{"formula": "La2NiSiO6", "sg": "P-1, no. 2", "xc": "SevenNet-l3i5 (machine-learned potential)", "volume [Å³ per atom]": 11.4}
{"formula": "In3GaAl2N6", "sg": "P3m1, no. 156", "case": "[11-20] axis strained uniaxially by +1.6%", "xc": "PBE", "energy relative to the unstrained cell [meV/atom]": 1.981, "uniaxial stress, positive in tension [GPa]": 2.999}
{"formula": "ordered Hg0.5Zn0.5Se0.25S0.25Te0.5", "sg": "P3m1, no. 156", "xc": "PET-OMat-S (machine-learned potential)", "volume [Å³ per atom]": 29.1}
{"formula": "SnSiO4", "sg": "C2", "xc": "vdW-DF-cx", "hole mass (harmonic mean over directions) [m_e]": 1.948}
{"formula": "Ru2CoCu", "sg": "Pmmm, no. 47", "case": "-1.5% (001) biaxial strain", "xc": "PBEsol", "remark": "doubtful", "density of states within about 0.2 eV of the Fermi level [states/eV per atom]": 1.375, "mean Fermi velocity [10⁵ m/s]": 2.989, "energy relative to the unstrained cell [meV/atom]": 6.534, "mean in-plane stress, positive in tension [GPa]": -5.576}
{"formula": "Co2RuSi6", "sg": "P-3m1", "xc": "PBE", "density of states within about 0.2 eV of the Fermi level [states/eV per atom]": 0.341}
{"formula": "Ga4Al3P7", "sg": "R3m, no. 160", "case": "+2% biaxial (0001) strain at constant perpendicular cell length", "xc": "PBE", "mean distance to the nearest neighbour [Å]": 2.400, "shortest distance from Ga to its first shell of neighbours [Å]": 2.399, "longest distance from Ga to its first shell of neighbours [Å]": 2.424}
{"formula": "Sn3STe2", "sg": "P-3m1, no. 164", "case": "under uniaxial strain of +2% in the [0001] direction, other dimensions fixed", "xc": "PBEsol", "lowest optical phonon at the zone centre (negative if imaginary) [cm⁻¹]": -28.76}
{"formula": "Co2Pd", "sg": "P-3m1, no. 164", "case": "[0001] axis strained uniaxially by +0.75%", "xc": "PBE", "volume [Å³ per atom]": 12.6}
{"formula": "Y2SSe2", "sg": "P-6m2, no. 187", "xc": "PBE", "theoretical smallest direct gap [eV]": 1.659}
{"formula": "MgAg2", "sg": "Cmcm, no. 63", "case": "at 8 GPa", "xc": "PBE+D3(BJ)", "density of states within about 0.2 eV of the Fermi level [states/eV per atom]": 0.303}
{"formula": "KMo2AgC2", "sg": "P-6m2, no. 187", "case": "[0001] axis strained uniaxially by +1.5%", "xc": "revTPSS", "density of states within about 0.2 eV of the Fermi level [states/eV per atom]": 0.619}